Computed values

According to r2SCAN+D3(BJ)-ATM, a (100)-oriented surface of SnSiO4 (P-42_1m) (thickness t = 8.9 Å) has an electron affinity χ of 5.4 eV.
At the DFT-PBEsol level, the (11-20) surface of PtCuGaAs (P3m1) (7.6 Å film) shows an E_vac − EF of 4.8 eV.
At the DFT-r2SCAN level, LuSc7Te (P-6) shows a volume per atom of 25 Å3/atom.
According to DFT-PBE, a slab cut parallel to the (111) plane of Ag3Au (~9 Å thick, outermost Au replaced by Sn) has an E_vac − EF of 4.3 eV.
According to HSE06@PBE, a (11-20)-oriented surface of GaAlN2 (P3m1) (thickness t = 9.5 Å) has a theoretical band-gap energy of 3.5 eV.
At the DFT (LDA) level, Au3Cu3Sn2 (Amm2) shows a density of electronic states g(E) within roughly 0.4 eV on either side of the Fermi level of 0.292 states/eV per atom.
According to DFT-r2SCAN, a neutral Ti-on-Al antisite (next to 7 Al and 5 Ti) in TiAl3 (C2/m) (24-atom cell, Ti-rich) has a formation energy of -0.3 eV.
According to DFT-PBE, Zn substituting for Li in RbLi2H3 (P-3m1) (1 in 8) has a theoretical largest Eg near the Fermi energy of 1.988 eV and a theoretical HOMO-LUMO gap of 0.000 eV.